Simulation summary

Q: What does DFT-r2SCAN give for antifluorite lithium sulfide(111) surface (d_slab = 6.6 Å)?
A: The electron affinity is 0.79 eV.

Q: What does revPBE+D3(BJ) give for a thin (111)-oriented layer of SrF₂ (strontium fluoride) (around 10 angstroms thick, outermost fluorine swapped out for chlorine)?
A: The electron affinity is 2.99 eV.